crystal, space group, experimental value, method, result
triclinic Hf₃ZrO₈, #1, -, r²SCAN, density ρ 9.00 g/cm3; energy above the convex hull of competing phases 0 meV/atom; cohesive energy E_c 7.75 eV per atom
tetragonal BaPdIn₃, #107, -, r2SCAN+rVV10, density ρ 7.33 g/cm3; energy above the convex hull of competing phases 14 meV/atom; cohesive energy E_c 3.53 eV per atom; DOS(E_F) 0.49 per eV per atom
2H-AgCoO2, P63/mmc, -, r2SCAN+U, density ρ 7.57 g/cm3; energy above the convex hull of competing phases -84 meV/atom
rhombohedral GdBiTe₃, #160, -, r²SCAN, density ρ 6.88 g/cm3; energy above the convex hull of competing phases 31 meV/atom; cohesive energy E_c 3.55 eV per atom
tetragonal CuCd₂AlS₄, #82, -, r2SCAN+rVV10, density ρ 4.33 g/cm3; energy above the convex hull of competing phases 5 meV/atom; cohesive energy E_c 3.72 eV per atom
Sn2Te5, C2/m, -, r²SCAN, density ρ 6.46 g/cm3; energy above the convex hull of competing phases 51 meV/atom; cohesive energy E_c 2.66 eV per atom; DOS(E_F) 0.23 per eV per atom
tetragonal Hf₄NiP, #97, -, r²SCAN, density ρ 12.54 g/cm3; energy above the convex hull of competing phases 20 meV/atom; cohesive energy E_c 6.30 eV per atom; DOS(E_F) 0.93 per eV per atom
ErVO4, I41/amd, -, r²SCAN, density ρ 6.03 g/cm3; energy above the convex hull of competing phases -160 meV/atom
cubic WMo, #227, -, r²SCAN, density ρ 14.73 g/cm3; energy above the convex hull of competing phases 6 meV/atom; cohesive energy E_c 6.80 eV per atom; DOS(E_F) 0.50 per eV per atom
rhombohedral LaWN₃, #161, -, r²SCAN, density ρ 9.34 g/cm3; energy above the convex hull of competing phases -93 meV/atom; cohesive energy E_c 6.47 eV per atom
sulvanite-type Cu3VTe4, P-43m, -, r²SCAN, density ρ 6.06 g/cm3; energy above the convex hull of competing phases -49 meV/atom; cohesive energy E_c 3.48 eV per atom
3R-CaSi2, R-3m, "CaSi2 (C12, R-3m): density = 2.5 g/cm³", rev-vdW-DF2, density ρ 2.40 g/cm3; energy above the convex hull of competing phases -16 meV/atom; DOS(E_F) 0.24 per eV per atom
Ni2In-type Co₂Ge, -, density = 8.91 g/cm³ (hexagonal), r²SCAN, density ρ 9.16 g/cm3; energy above the convex hull of competing phases 138 meV/atom; cohesive energy E_c 4.38 eV per atom; DOS(E_F) 0.62 per eV per atom
tetragonal Cu₂MgSiSe₄, #121, "Cu2MgSiSe4 (orthorhombic, Pmn21): density = 4.676 g/cm³ (single crystal, calculated from X-ray cell)", r²SCAN, density ρ 4.69 g/cm3; energy above the convex hull of competing phases 15 meV/atom; cohesive energy E_c 3.68 eV per atom
alpha-PbO2-type SnO₂, -, "SnO2 (cassiterite, P42/mnm): density = 6.95 g/cm³ (single crystal); SnO2 (tetragonal, P42/mnm): cohesive energy = 1370 kJ/mol (atomization energy at 0 K)", r²SCAN, density ρ 7.03 g/cm3; energy above the convex hull of competing phases 17 meV/atom; cohesive energy E_c 4.83 eV per atom
trigonal MgZn₄O₅, #156, -, r²SCAN, density ρ 5.13 g/cm3; energy above the convex hull of competing phases 22 meV/atom; cohesive energy E_c 4.04 eV per atom
Y2PdSb2, R3m, -, r²SCAN, density ρ 6.60 g/cm3; energy above the convex hull of competing phases 39 meV/atom; cohesive energy E_c 4.75 eV per atom; DOS(E_F) 0.12 per eV per atom
monoclinic PbY₂Si₂Se₈, #9, -, r2SCAN+rVV10, density ρ 5.35 g/cm3; energy above the convex hull of competing phases 5 meV/atom; cohesive energy E_c 4.49 eV per atom
monoclinic Mg₂NiNb₂O₈, #15, -, r²SCAN, density ρ 4.95 g/cm3; energy above the convex hull of competing phases 29 meV/atom; cohesive energy E_c 6.05 eV per atom
orthorhombic BaSrMgP₂, #36, -, r2SCAN+rVV10, density ρ 3.66 g/cm3; energy above the convex hull of competing phases 49 meV/atom; cohesive energy E_c 3.82 eV per atom
monoclinic Ag₂HgSiTe₂Se₂, #5, -, r2SCAN+rVV10, density ρ 6.44 g/cm3; energy above the convex hull of competing phases 67 meV/atom; cohesive energy E_c 2.98 eV per atom
rhombohedral LiSbF₆, #148, -, optB86b-vdW, density ρ 3.94 g/cm3; energy above the convex hull of competing phases -140 meV/atom
Zn2PN3, Cmc21, -, r²SCAN, density ρ 5.39 g/cm3; energy above the convex hull of competing phases -202 meV/atom; cohesive energy E_c 3.98 eV per atom
hexagonal Sc₂Fe₃Ir, #194, -, r²SCAN, density ρ 8.19 g/cm3; energy above the convex hull of competing phases 40 meV/atom; cohesive energy E_c 5.30 eV per atom; DOS(E_F) 0.55 per eV per atom